{"compound": "GaZnCr2", "space_group": "No. 139", "method": "DFT (PBEsol)", "remark": "doubtful", "density [g/cm³]": 7.649, "mean distance to the nearest neighbour [Å]": 2.516, "lattice constant a [Å]": 3.754, "lattice constant c [Å]": 14.73, "mean distance from the Cr site to its 12 nearest neighbours [Å]": 2.600}
{"compound": "Bi3Cd4Rb", "space_group": "No. 123", "method": "r2SCAN meta-GGA", "density [g/cm³]": 7.251, "mean distance to the nearest neighbour [Å]": 3.111}
{"compound": "In3HgZn2Ba6", "space_group": "No. 71", "method": "r2SCAN meta-GGA", "density [g/cm³]": 5.608, "mean distance to the nearest neighbour [Å]": 3.621}
{"compound": "AgCrNb2", "space_group": "No. 123", "method": "r2SCAN meta-GGA", "density [g/cm³]": 8.744, "mean distance to the nearest neighbour [Å]": 2.711, "lattice constant a [Å]": 2.995, "lattice constant c [Å]": 7.320, "mean distance from the Nb site to its 13 nearest neighbours [Å]": 2.885}
{"compound": "CaBa3S4", "space_group": "No. 123", "method": "HSE06 hybrid DFT", "density [g/cm³]": 3.920, "mean distance to the nearest neighbour [Å]": 3.015, "lattice constant a [Å]": 4.441, "lattice constant c [Å]": 12.46, "mean distance from the S site to its 6 nearest neighbours [Å]": 3.133}
{"compound": "Sb2Te3", "space_group": "No. 109", "lab value": "Sb2Te3 (R-3m): density = 6.44 g/cm³ (298 K)", "method": "DFT (PBEsol)", "density [g/cm³]": 6.184, "mean distance to the nearest neighbour [Å]": 2.909, "lattice constant a [Å]": 7.234, "lattice constant c [Å]": 12.85, "mean distance from the Sb site to its 4 nearest neighbours [Å]": 2.974}
{"compound": "TiMgO3", "space_group": "No. 155", "system": "ordered R32 structure with 12% unlike-atom pairs", "lab value": "TiMgO3 (hexagonal, R-3): density = 3.91 g/cm³", "method": "HSE06 hybrid DFT", "density [g/cm³]": 3.711, "mean distance to the nearest neighbour [Å]": 1.906, "lattice constant a [Å]": 5.135, "lattice constant c [Å]": 28.25}
{"compound": "Sn2ZrHfAs2", "space_group": "No. 99", "method": "r2SCAN meta-GGA", "density [g/cm³]": 8.431, "mean distance to the nearest neighbour [Å]": 2.784, "lattice constant a [Å]": 3.908, "lattice constant c [Å]": 8.474, "mean distance from the Sn site to its 8 nearest neighbours [Å]": 2.955}
{"compound": "VRh", "space_group": "Pmma", "method": "r2SCAN meta-GGA", "density [g/cm³]": 9.537, "mean distance to the nearest neighbour [Å]": 2.615, "lattice constant a [Å]": 12.96, "lattice constant b [Å]": 2.718, "lattice constant c [Å]": 4.563, "mean distance from the V site to its 12 nearest neighbours [Å]": 2.667}
{"compound": "GaIn3S4", "space_group": "No. 156", "method": "r2SCAN+D3(BJ)", "density [g/cm³]": 4.487, "mean distance to the nearest neighbour [Å]": 2.476, "lattice constant a [Å]": 3.792, "lattice constant c [Å]": 16.12, "mean distance from the S site to its 3 nearest neighbours [Å]": 2.476}
{"compound": "InPd2AgAu", "space_group": "No. 160", "method": "r2SCAN meta-GGA", "density [g/cm³]": 12.10, "mean distance to the nearest neighbour [Å]": 2.786, "lattice constant a [Å]": 2.981, "lattice constant c [Å]": 33.84, "mean distance from the Pd site to its 12 nearest neighbours [Å]": 2.890}
{"compound": "Co8Pt", "space_group": "No. 139", "method": "r2SCAN meta-GGA", "density [g/cm³]": 10.76, "mean distance to the nearest neighbour [Å]": 2.462, "lattice constant a [Å]": 7.599, "lattice constant c [Å]": 3.562, "mean distance from the Co site to its 12 nearest neighbours [Å]": 2.524}
{"compound": "Co4Ir2MoW", "space_group": "No. 38", "method": "r2SCAN meta-GGA", "density [g/cm³]": 14.75, "mean distance to the nearest neighbour [Å]": 2.568, "lattice constant a [Å]": 4.218, "lattice constant b [Å]": 5.288, "lattice constant c [Å]": 9.086, "mean distance from the W site to its 12 nearest neighbours [Å]": 2.619}
{"compound": "Cr3Te4", "space_group": "No. 148", "method": "DFT (PBEsol)", "density [g/cm³]": 7.277, "mean distance to the nearest neighbour [Å]": 2.529, "lattice constant a [Å]": 9.846, "lattice constant c [Å]": 10.87, "mean distance from the Cr site to its 9 nearest neighbours [Å]": 2.562}
{"compound": "Sc4Se", "space_group": "No. 64", "method": "r2SCAN meta-GGA", "density [g/cm³]": 3.482, "mean distance to the nearest neighbour [Å]": 2.650, "lattice constant a [Å]": 6.972, "lattice constant b [Å]": 12.79, "lattice constant c [Å]": 5.534, "mean distance from the Se site to its 6 nearest neighbours [Å]": 2.646}
{"compound": "MnBeS2", "space_group": "No. 122", "method": "r2SCAN meta-GGA", "density [g/cm³]": 3.027, "mean distance to the nearest neighbour [Å]": 2.193, "lattice constant a [Å]": 5.293, "lattice constant c [Å]": 10.03, "mean distance from the S site to its 4 nearest neighbours [Å]": 2.260}